Calculated properties

When Ga1 Ru6 Sn1 (P6̄m2) is calculated with revPBE, the average DOS within approximately ±0.2 eV of the Fermi level is 1.333 states/eV per atom, the spin polarisation near the Fermi level is 2.94 % and the largest on-site spin moment is 0.350 μB.